First-principles data

## Si(100)-(2×1), with one H on each dimer atom, reaction Si-H* + SiMe3(NHSiMe3) → Si-NHSiMe3* + SiHMe3 (ligand's swap with surface hydrogen), 1.18 nm² cell
rev-vdW-DF2//r²SCAN+rVV10 results
remark: not checked against measurements
pre-reaction adsorption energy (negative = energetically favorable): -0.52 eV
final-state energy with the by-product desorbed, referenced to the isolated reactants: -0.07 eV
reaction energy from isolated reactants to adsorbed products (before desorption): -0.48 eV
desorption energy E_des of the gaseous product: 0.41 eV

## α-cristobalite SiO2(101) surface with 4.9 single silanol groups/nm², reaction O-Si(SiCl3)Cl2* + Me2NNH2 → O-Si(SiCl3)Cl(NHNMe2)* + HCl (co-reactant's ligand exchange; following O-H* + Si2Cl6 → O-Si(SiCl3)Cl2* + HCl; the grafted Si is bonded to one O of the surface; SiCl3 = trichlorosilyl), 1.63 nm² cell
r²SCAN+rVV10 results
remark: not checked against measurements
pre-reaction adsorption energy (negative = energetically favorable): -0.99 eV
final-state energy with the by-product desorbed, referenced to the isolated reactants: -0.04 eV
E_rxn at the preferred site among those considered (non-interacting reactants to non-interacting products): -0.14 eV
reaction energy from isolated reactants to adsorbed products (before desorption): -0.50 eV
desorption energy E_des of the gaseous product: 0.46 eV

## (110) ZnF2, ligand transfer F* + BBr3 → Br* + BFBr2, which hands Br to a top Zn atom (originally bonded to 5 F), 1.65 nm² cell
HSE06-D3(BJ)//r²SCAN+rVV10 results
remark: not checked against measurements
adsorption energy of the reactant in the initial state, negative when bound: -1.55 eV
reaction energy from the separated reactants to the adsorbed products, before desorption: -1.25 eV
reaction energy from the separated reactants to the separated products, in the surface's lowest form found: -1.11 eV

## ZrF4 (β polymorph), (100) surface, ligand transfer F* + SiCl3(CH3) → Cl* + SiFCl2(CH3), which hands Cl to a top Zr atom (originally bonded to 6 F), 1.54 nm² cell
RPBE//r²SCAN+rVV10 results
remark: not checked against measurements
adsorption energy of the reactant in the initial state, negative when bound: 0.56 eV
energy change of reaction, separated reactants to products after desorption: -0.07 eV
reaction energy from the separated reactants to the adsorbed products, before desorption: 0.70 eV
desorption energy (E_des) of the gas-phase product: -0.77 eV